DFT results

HSE06 gives a nitrogen-site vacancy in wurtzite gallium mononitride (space group P63mc) (charge +2, spin 1/2, about C3v symmetry, nucleus: Ga with 4 N at 1.93 to 1.98 Å, 3.05 Å from the atom with the most spin, mean of 6 alike) (remark: this charge is never the stable one) a quadrupole coupling eQVzz/h of ⁶⁹Ga of 12.7 MHz, a field-gradient asymmetry η of 0.46, a net spin on the atom (in its Voronoi cell) of 0.003 electrons, a net s spin on the atom (in its PAW sphere) of 0.001 electrons, a net p spin on the atom (in its PAW sphere) of 0.002 electrons and a net d spin on the atom (in its PAW sphere) of 0.001 electrons.